Computed values

compound	symmetry	experiment	functional	result
La3Pt2Sn3	Cmcm	-	GGA-PBE	density 9.11 g/cm³; energy above competing phases 25 meV/atom; cohesive energy 5.14 eV/atom; states at Fermi level 0.40 per eV per atom
Al4V2O11	P321	-	r2SCAN+rVV10	density 3.48 g/cm³; cohesive energy 6.24 eV/atom
rock-salt CaSe	Fm-3m	density 3.82 g/cm³	vdW-DF-cx	density 3.88 g/cm³
Ta3RhC2 (tantalum rhodium carbide)	P63/mmc, hexagonal	-	r2SCAN meta-GGA	density 14.28 g/cm³; energy above competing phases 86 meV/atom; cohesive energy 8.04 eV/atom; states at Fermi level 0.36 per eV per atom
PbBiO2F	P4/nmm, tetragonal	-	r2SCAN+rVV10	density 9.16 g/cm³; energy above competing phases 20 meV/atom; cohesive energy 4.14 eV/atom
NaY2CuS4 (sodium yttrium copper sulfide)	Cmcm, orthorhombic	-	r2SCAN meta-GGA	density 3.77 g/cm³; energy above competing phases 1 meV/atom; cohesive energy 5.00 eV/atom
Sr2NbN3 (strontium niobium nitride)	C2/c, monoclinic	-	r2SCAN meta-GGA	density 4.85 g/cm³; energy above competing phases -203 meV/atom
CsYMgTe2S	Cmcm, orthorhombic	-	r2SCAN+rVV10	density 4.44 g/cm³; energy above competing phases 40 meV/atom; cohesive energy 4.15 eV/atom
CaPtGe (calcium platinum germanide)	Pnma, orthorhombic	-	r2SCAN meta-GGA	density 8.69 g/cm³; energy above competing phases -19 meV/atom; cohesive energy 4.86 eV/atom; states at Fermi level 0.41 per eV per atom
PdV4S8 (palladium vanadium sulfide)	I-4m2, tetragonal	-	r2SCAN meta-GGA	density 4.09 g/cm³; energy above competing phases 59 meV/atom; states at Fermi level 0.19 per eV per atom
Co-Be-Al compound Co3BeAl2	P-3m1, trigonal	-	r2SCAN meta-GGA	density 6.36 g/cm³; energy above competing phases 31 meV/atom; cohesive energy 4.58 eV/atom; states at Fermi level 0.26 per eV per atom
iron(III) oxide	C2/m, monoclinic	Fe2O3 (haematite (α), R-3c): density 5.3 g/cm³	r2SCAN+U	density 4.81 g/cm³; energy above competing phases 164 meV/atom
Cr2GeO5	P-1, triclinic	-	r2SCAN meta-GGA	density 5.07 g/cm³; energy above competing phases 7 meV/atom; cohesive energy 5.33 eV/atom
Cs3Mo2Br3Cl6	R3m, rhombohedral	-	r2SCAN+U+rVV10	density 4.04 g/cm³; energy above competing phases 15 meV/atom
europium carbodiimide	Pnnm, orthorhombic	-	r2SCAN+rVV10	density 5.16 g/cm³; energy above competing phases 16 meV/atom; cohesive energy 5.89 eV/atom
Ag2SnBr2F4	I4/mmm, tetragonal	-	r2SCAN+rVV10	density 5.19 g/cm³; energy above competing phases 65 meV/atom; cohesive energy 3.43 eV/atom
K-Pt-Au compound K4PtAu2	I-42d, tetragonal	-	r2SCAN meta-GGA	density 5.39 g/cm³; energy above competing phases 108 meV/atom; cohesive energy 2.45 eV/atom
AgCrO4 (silver chromium oxide)	C2/c, monoclinic	-	r2SCAN+U	density 3.81 g/cm³; energy above competing phases 66 meV/atom
TiMnCo3SnSb	R3m	-	r2SCAN meta-GGA	density 8.31 g/cm³; cohesive energy 4.24 eV/atom; states at Fermi level 0.239 per eV per atom
Rb2HgPdF6	Fm-3m	-	r2SCAN meta-GGA	density 5.67 g/cm³; energy above competing phases 14 meV/atom; cohesive energy 3.27 eV/atom
BaPtH6 (barium platinum hydride)	R-3m, rhombohedral	-	r2SCAN meta-GGA	density 5.79 g/cm³; energy above competing phases 75 meV/atom; cohesive energy 3.19 eV/atom
La3SbO4Cl4	P4mm, tetragonal	-	r2SCAN+D3	density 5.44 g/cm³
Cs2CuGaCl6 (cesium copper gallium chloride)	R3m, rhombohedral	-	r2SCAN+rVV10	density 3.78 g/cm³; cohesive energy 3.32 eV/atom
Cu6CrO8Cl	Fm-3m, cubic	-	r2SCAN meta-GGA	density 5.51 g/cm³; cohesive energy 4.20 eV/atom; states at Fermi level 0.07 per eV per atom
aluminum antimonide	-	density 4.279 g/cm³ (zincblende), cohesive energy 3.6 eV per atom	r2SCAN meta-GGA	density 4.19 g/cm³; energy above competing phases -270 meV/atom; cohesive energy 3.34 eV/atom
CuBrCl	Cmc21	-	r2SCAN+D4	density 4.18 g/cm³; energy above competing phases 2 meV/atom
cobalt orthovanadate	R-3m, rhombohedral	Co3V2O8 (orthorhombic stable form, Cmce): density 4.69 g/cm³ (X-ray density, X-ray diffraction)	r2SCAN+U	density 4.71 g/cm³; energy above competing phases 19 meV/atom
Ba2Ca(BO3)2	C2/m, monoclinic	-	r2SCAN meta-GGA	density 4.72 g/cm³; energy above competing phases -39 meV/atom; cohesive energy 6.34 eV/atom
FeGe3O8	Pmmm, orthorhombic	-	r2SCAN+U	density 5.85 g/cm³; energy above competing phases 64 meV/atom; states at Fermi level 0.11 per eV per atom
magnesium antimonate	P-31m, trigonal	MgSb2O6 (bystromite, P42/mnm): density 5.7 g/cm³	r2SCAN meta-GGA	density 5.75 g/cm³; energy above competing phases 72 meV/atom; cohesive energy 4.53 eV/atom
CsHg4Cl5	C2/m	-	r2SCAN+rVV10	density 6.49 g/cm³; energy above competing phases 19 meV/atom; cohesive energy 2.07 eV/atom
vanadium(III) oxybromide	Pmmn, orthorhombic	density 4.53 g/cm³ (X-ray density)	GGA-PBE	density 3.96 g/cm³; energy above competing phases 52 meV/atom; cohesive energy 4.91 eV/atom; states at Fermi level 0.85 per eV per atom